Simulation summary

ordered MgTe₀.₂₅Se₀.₇₅ [Pm3̄m] by LDA (remark: doubtful: it includes the strain energy of another functional's geometry) → energy of mixing ΔE_mix (reference states: MgSe and MgTe, both in space group Fm3̄m) 43.90 meV atom⁻¹
intermetallic BaAg₃In [I4mm] by PET-OMat-S (machine-learned potential) → atomic volume 27 Å3/atom